First-principles data

1. EuMo6S8 [P-1], (1-10) surface, ending in half a plane of S over S: DFT (r2SCAN) surface formation energy 0.6 J/m²